{"formula": "the gas-phase dissociative electron attachment e⁻ + Ru(C4H6) → Ru⁻ + 1,3-C4H6", "case": "ligand: butadiene", "xc": "PBE0-D3(BJ)//ωB97X-D3(BJ)", "remark": "not checked against measurements; an atom's spin-orbit lowering may be too small", "thermochemical threshold Eth(0 K) [eV]": 1.49}
{"formula": "decomposition of surface-bound RuCl(CO)3 to surface-bound Ru(CO)3 and chlorine adatom on Ru(0001)", "xc": "harmonic transition-state theory on RPBE//rev-vdW-DF2", "decadic logarithm of the forward rate coefficient in s⁻¹ at 200 °C": 12.0, "decadic logarithm of the forward rate coefficient in s⁻¹ at 300 °C": 12.1, "decadic logarithm of the forward rate coefficient in s⁻¹ at 400 °C": 12.1, "log10(k_rev/s⁻¹) at 300 °C, per site at unit coverages": 10.3}
{"formula": "gaseous CoO", "case": "name: cobalt monoxide", "xc": "ωB97M-V//ωB97X-D3(BJ)", "Co 4s character of the orbital vacated on vertical ionization [%]": 46, "Co 3d character of the orbital vacated on vertical ionization [%]": 45, "O 2p character of the orbital vacated on vertical ionization [%]": 8, "root-mean-square (RMS) radius of the orbital from which the electron is removed in vertical ionization [Å]": 1.3}
{"formula": "rutile TiO2 supercell (8 formula units) with 1 Ge substituting for Ti", "case": "(101) film coherently strained to RuO2, space group P-1, ideal rutile axes, single domain, T = 0 K, constant strain", "xc": "DFT (PBEsol)", "remark": "the same calculation in r2SCAN+rVV10 missed its lab check; undoped rutile TiO2 comes out much too soft", "lowest principal static dielectric constant": 100, "intermediate principal value of the static permittivity tensor": 132, "static dielectric constant κ along the highest-permittivity principal axis": 179}
{"formula": "hydroxylated monoclinic ZrO2(-111), with 2.3 terminal OH, 2.3 bridging OH and 2.3 H2O per nm²", "case": "band of the free O-H stretch of hydrogen-bonded OH2 bonded to Zr (3 modes per cell), 1.3 nm² cell", "xc": "DFT (PBEsol)", "remark": "not checked against measurements", "IR intensity per cell with the field normal to the surface [km/mol]": 1.0}
{"formula": "amorphous InGaZnO4 of low density (5.53 g/cm³)", "case": "O atom (bonded to 1 In, 1 Ga and 1 Zn; 3.38 Å from the defect) at interstitial H (charge +1; as a hydroxyl; nearest metals Ga at 2.3 Å, Zn at 2.6 Å, Zn at 2.7 Å, Ga at 2.9 Å and In at 3.1 Å)", "xc": "LAK on r²SCAN geometries", "remark": "such values missed their lab check; a learned potential made the glass", "electric quadrupole coupling constant C_Q of the O-17 nucleus [MHz]": 4.11}
{"formula": "(NH2 + H)/AlN(10-10) at full coverage (one NH2 atop each surface Al, one H atop each surface N)", "case": "band of the antisymmetric Al-N stretch of NH bonded to three Al (mixed with the skeletal bend at NH bonded to three Al; skeletal bend at Al bonded to four N; 9 modes per cell), computational cell 0.9 nm² in area", "xc": "r²SCAN+rVV10", "remark": "not checked against measurements", "IR intensity per cell with the field normal to the surface [km/mol]": 3.0}
{"formula": "WSi2", "sg": "I4/mmm", "case": "substitutional Ni impurity at the W site (Ni_W)", "xc": "r2SCAN meta-GGA", "ΔV_rel, 225-site supercell [Å3]": -2.3, "d_min(defect–Si) [Å]": 2.58, "QTAIM charge of the Ni defect atom [e]": -0.11}
{"formula": "In-Ga-O in the amorphous phase (In:Ga at. ratio 1:5)", "case": "O atom (bonded to 3 Ga; 2.96 Å from the defect) at interstitial H (charge -1; as a hydroxyl; nearest metals Ga at 2.5 Å, Ga at 2.5 Å, Ga at 2.7 Å, Ga at 3.0 Å and Ga at 3.1 Å)", "xc": "r2SCAN meta-GGA", "remark": "such values missed their lab check; a learned potential made the glass; metals trap two of the electrons, and in HSE06 such forms are almost never as stable as charge +1; includes a lasting rearrangement of the glass; the sign means little, as η is near 1", "electric quadrupole coupling constant C_Q of the O-17 nucleus [MHz]": -4.13, "quadrupole asymmetry parameter η": 0.95}
{"formula": "F atom elimination from SiHF2 upon gas-phase electron capture to leave the SiHF⁻ anion", "xc": "PBE0-D3(BJ)//ωB97X-D3(BJ)", "remark": "not checked against measurements", "thermochemical threshold Eth(0 K) [eV]": 4.35}
{"formula": "freestanding (100)-oriented monoclinic HfO2 (P21/c) thin film with a thickness of 6 cation layers", "case": "27 Å² surface cell with 1 O chemisorbed on each side of the slab in a peroxide configuration", "xc": "r²SCAN+rVV10", "remark": "not checked against measurements", "⟨d_bond⟩ in cation layer 1 from the higher-E_vac face [Å]": 2.095, "⟨d_bond⟩ in cation layer 2 from the higher-E_vac face [Å]": 2.121, "⟨d_bond⟩ in cation layer 3 from the higher-E_vac face [Å]": 2.126, "⟨d_bond⟩ in cation layer 4 from the higher-E_vac face [Å]": 2.125, "⟨d_bond⟩ in cation layer 5 from the higher-E_vac face [Å]": 2.121, "⟨d_bond⟩ in cation layer 6 from the higher-E_vac face [Å]": 2.114}
{"formula": "clean TiN(100) surface", "case": "tetrakis(dimethylamido)zirconium adsorbed on a full inhibitor layer of butanethiol (bound by BuSH → C4H9S* + ½ H2; 5.6 per nm²), less one molecule per cell,, cell footprint 1.78 nm², gas pressure set to 10 Pa", "xc": "transition-state theory on optB88-vdW//r²SCAN+rVV10", "remark": "not checked against measurements; its electronic state is in doubt; the reference layer relaxed to a lower form; with estimated vibrations", "common logarithm of the fraction of sites occupied by the intact molecule at equilibrium at 250 °C, disregarding reactions": -7.8}
{"formula": "amorphous In-Ga-Zn-O (In:Ga:Zn = 5:1:6)", "case": "O atom (bonded to 1 In, 1 Ga and 2 Zn; 3.15 Å from the defect) at an O vacancy (charge +2; the missing O was bonded to 1 In, 1 Ga and 2 Zn; nearest metals In at 2.2 Å, Zn at 2.6 Å, Zn at 2.8 Å, Ga at 2.9 Å and Zn at 3.0 Å)", "xc": "r2SCAN meta-GGA", "remark": "not checked against measurements; a learned potential made the glass; the structure isn't a minimum in HSE06; without the cell's charged background, about 0.2 eV higher per unit of positive charge; with the core hole its sign may differ", "initial-state O 1s core-level binding energy shift relative to the O average in the defect-free film [eV]": -0.04, "initial-state oxygen 1s core-electron binding energy minus that of the same atom without the defect [eV]": -0.04}
{"formula": "amorphous In2O3", "case": "O atom (bonded to 4 In; 3.32 Å from the defect) at an O vacancy holding one H (charge +1; as H on metal; the missing O was bonded to 3 In; nearest metals In at 1.9 Å, In at 2.3 Å, In at 2.4 Å, In at 3.4 Å and In at 4.0 Å)", "xc": "r2SCAN meta-GGA", "remark": "not checked against measurements; a learned potential made the glass; without the cell's charged background, about 0.2 eV higher per unit of positive charge; with the core hole its sign may differ", "initial-state O 1s core-level binding energy shift relative to the O average in the defect-free film [eV]": 0.38, "initial-state oxygen 1s core-electron binding energy minus that of the same atom without the defect [eV]": 0.14}
{"formula": "C", "sg": "Fd-3m", "case": "Se on C's site, charge +2", "xc": "HSE06 hybrid DFT", "remark": "from a small supercell, whose images affect the defect strongly", "onsite force constant Φii of the selenium atom along any direction [eV/Å²]": 55.0}
{"formula": "c-Si", "case": "S-N pair (S_Si–N_Si), charge 0, C3v symmetry, atom: the defect's N, with 3 Si as neighbours", "xc": "r2SCAN meta-GGA", "largest eigenvalue of the on-site force-constant matrix (all other atoms held fixed) [eV/Å²]": 19.1, "second-largest eigenvalue of the single-atom Hessian (all other atoms frozen) [eV/Å²]": 19.1, "self-force constant along the softest principal axis with the rest of the lattice frozen [eV/Å²]": 6.16}
{"formula": "CuAl2", "sg": "I4/mcm", "case": "bound Ar–vacancy pair, with the vacancy on the Cu site,, Ar coordinated by 11 Al and 3 Cu, one Al atom displaced from its own site onto the Cu sublattice", "xc": "PBEsol on rescaled r²SCAN geometries", "remark": "not checked against measurements; the small cell strains the interstitial, raising its energy", "interstitial Ar–vacancy binding energy without zero-point correction (positive = attractive) [eV]": 1.77, "Ar–vacancy binding energy (relative to interstitial Ar, positive for attraction, with r2SCAN ZPE correction) [eV]": 1.77}
{"formula": "electron-induced heterolytic cleavage TaClBr → TaBr⁺ + Cl⁻ in the gas phase", "xc": "ωB97M-V//ωB97X-D3(BJ)", "remark": "not checked against measurements; a ground state's spin is unsure", "thermochemical threshold Eth(0 K) [eV]": 8.89}
{"formula": "cuprite Cu2O", "case": "interstitial Si atom (Si_i)", "xc": "r2SCAN meta-GGA", "remark": "the spin is unsure; a lower state may be missing", "unpaired-electron count n_unp at a net charge of +2": 0.0, "unpaired-electron count n_unp at a net charge of +1": 1, "unpaired-electron count n_unp at a net charge of 0": 0.0, "unpaired-electron count n_unp at a net charge of -1": 1, "Si local moment for q = +1 (PAW sphere) [μB]": 0.06, "Si local moment for q = -1 (PAW sphere) [μB]": 0.06}
{"formula": "amorphous TiO2 with 4.1 OH per nm²", "case": "tetrakis(dimethylamido)hafnium adsorbed on a full inhibitor layer of aniline (bound by aniline + OH* → C6H6N* + H2O; 2.7 per nm²), 1.46 nm² cell, gas at 10 Pa", "xc": "transition-state theory on rev-vdW-DF2//r²SCAN+rVV10", "remark": "not checked against measurements; one patch of a glass that a learned potential made; with estimated vibrations", "common logarithm of the fraction of sites occupied by the intact molecule at equilibrium at 250 °C, disregarding reactions": -1.9}
{"formula": "hydrogenated amorphous silicon carbide (SiC:H) with 42% H (modelled as Si40C44H60)", "case": "reaction Si-H + HF → Si-F + H2 of one molecule with one Si-H bond, at one 1.5 Å bond picked for a low product, with the attacked Si bonded to 1 H and 3 C, and the leaving H to 1 Si", "xc": "PBE0-D3(BJ) on r²SCAN+rVV10 geometries", "remark": "not checked against measurements; the glass is a bond-switching model", "pre-reactive complex energy relative to the separated reactants (free molecule and empty glass) [eV]": -0.36}
{"formula": "tetragonal (P42/nmc) ZrO2:Gd with Gd at a cation-site fraction of 6.25% and compensating V_O at an O-site fraction of 1.56%", "case": "-1% biaxial strain relative to the polar phase's (001) plane, lowest-energy orientation for this phase, one Zr30Gd2O63 SQS cell", "xc": "DFT-LDA", "remark": "the same calculation in r2SCAN+rVV10 missed its lab check", "orientationally averaged static dielectric constant, clamped cell": 36.2, "out-of-plane static dielectric constant (constant strain, c axis in plane)": 43.4, "smallest principal value of εr^S (static)": 22.6, "intermediate principal clamped static permittivity ε^S": 40.7, "ε_max^S (static, largest principal value)": 45.4}
{"formula": "alpha-quartz SiO2", "case": "substitutional K impurity at the Si site (K_Si)", "xc": "r2SCAN meta-GGA", "remark": "this charge state isn't settled", "distance between K and its nearest neighbor O in the +2 charge state [Å]": 2.54, "potassium displacement from the lattice site in the +2 charge state [Å]": 1.97, "distance between K and its nearest neighbor O in the 0 charge state [Å]": 2.43, "potassium displacement from the lattice site in the 0 charge state [Å]": 1.77, "distance between K and its nearest neighbor O in the -1 charge state [Å]": 2.36, "potassium displacement from the lattice site in the -1 charge state [Å]": 1.76}
{"formula": "Ba-substituted polar orthorhombic HfO2 with Ba on 3.12% of cation sites and 1.56% of the O sites vacant to compensate it", "case": "(111) epitaxial film, biaxial strain of +1%, alloy modelled by one Hf31BaO63 SQS, spatially uniform switching by oxygen transit through the metal planes, via Pbcm", "xc": "r²SCAN+rVV10", "remark": "not checked against measurements", "energy barrier for polarization reversal [meV per formula unit]": 164.0, "end-point energy difference of the switching path (final minus initial) at fixed dopant arrangement [meV per formula unit]": 1.6, "½ΔP on switching, c-axis component [μC cm⁻²]": 66.4, "out-of-plane spontaneous polarization [μC cm⁻²]": 38.2}